4H-SiC, interstitial Ir atom, 4H polytype, charge +2, spin 1/2, about Cs symmetry, nucleus: Ir with 6 C at 2.17 to 2.36 Å and 5 Si at 2.18 to 2.63 Å, part of the defect and with the most spin by hybrid DFT (HSE06) (remark: transition-metal guests' couplings missed their lab check; this charge is never the stable one; sensitive to the k-mesh; much of the isotropic part may be the PAW potential's error; the PAW potential made test molecules' isotropic parts too large; the orbital term is left out, and may be large; the isotropic part lacks core polarization; in a test radical the isotropic part was over 25% off the all-electron value) -> isotropic ¹⁹³Ir hyperfine coupling a -47.2 MHz